Simulation summary

RPBE run on Cu/Cu(111), single adatom at an A-type step with alternating Cu and Si edge atoms (remark: the added element's arrangement is assumed) finished: adatom energy at the step bottom relative to the terrace = -0.590 eV
RPBE run on Mo/Al(111) (single adatom, B step, triangular microfacet) (remark: the adatom is metastable, as it's lower once it enters or rearranges the surface; functionals disagree on its spin) finished: adatom energy at the step bottom relative to the terrace = -1.453 eV
r2SCAN+rVV10 run on a single Ru adatom at an A step (with a square microfacet), with In in every third site of its edge, of Ru(0001) (remark: the adatom is metastable, as it's lower once it enters or rearranges the surface; the slab's magnetism may be an artefact; the added element's arrangement is assumed) finished: adatom energy at the step bottom relative to the terrace = -1.179 eV
DFT-PBEsol run on isolated iridium adatom at a B step on Ir(111) finished: adatom energy at the step bottom relative to the terrace = -1.296 eV
DFT-PBEsol run on Mo/Rh(100), single adatom at a close-packed step finished: adatom energy at the step bottom relative to the terrace = -0.397 eV
RPBE run on a single Au adatom at an A step (with a square microfacet) of Au(111) finished: adatom energy at the step bottom relative to the terrace = -0.517 eV
r2SCAN+rVV10 run on a single Al adatom at a close-packed step of Mo(110) (remark: the slab's magnetism may be an artefact) finished: adatom energy at the step bottom relative to the terrace = -0.849 eV
DFT-PBEsol run on lone silver adatom at a close-packed Ag(100) step finished: adatom energy at the step bottom relative to the terrace = -0.303 eV
RPBE run on lone tungsten adatom at a close-packed W(110) step finished: adatom energy at the step bottom relative to the terrace = -0.431 eV
RPBE run on single Cu adatom at an A step (with a square microfacet) of fcc Co(111) finished: adatom energy at the step bottom relative to the terrace = -0.500 eV